First-principles data

Q: What does r2SCAN+rVV10 give for the ligand transfer F* + AlH(CH3)2 → H* + AlF(CH3)2, which hands H to a top Al atom (originally bonded to 4 F and 2 O) on amorphous AlOF (1.39 nm² slab cell) (remark: one site of one small amorphous model; the saddle may be that of another motion; the starting site has a lower form)?
A: The interatomic H-Al distance in the activated complex (bond made by the reaction) is 2.72 Å, the interatomic Al-F distance in the activated complex (bond made by the reaction) is 2.87 Å, the interatomic Al-H distance in the activated complex (bond cleaved by the reaction) is 1.59 Å, the interatomic F-Al distance in the activated complex (bond cleaved by the reaction) is 1.97 Å and the ν_imag of the transition state (lower bound) is 104 cm^-1.

Q: What does r2SCAN+rVV10 give for the reaction C2H5* → H* + C2H4(g) (β-hydride elimination; the group's β H atom goes to a surface Al atom that is two bonds from its site) at two neighbouring top atoms (Al-C2H5 and Al-H) on AlN(0001) surface with spectator H adatoms away from the reaction site (0.75 ML H coverage, 1.00 nm² surface cell)?
A: The R(H-Al) in the transition-state geometry, new bond is 1.58 Å, the R(C-H) in the transition-state geometry, bond broken is 2.70 Å, the R(Al-C) in the transition-state geometry, shorter of the two bonds broken is 2.42 Å, the TS bond length of the longer of the two Al–C bonds that are cleaved is 2.61 Å and the lower bound on the magnitude of the imaginary frequency at the transition state is 81 cm^-1.